Calculated properties

According to WC, V substituting for W (site 1 of 2) in SrCaW2O8 (space group I-4) (1 in 4) has a total spin magnetic moment of the cell of 1 Bohr magnetons and a maximum site-projected spin moment of 0.183 Bohr magnetons.
At the DFT (PBEsol) level, the (100) surface of Zr2Co2In (space group P4/mbm) (7.1 Å film) shows a specific surface energy of 2.0 J m⁻².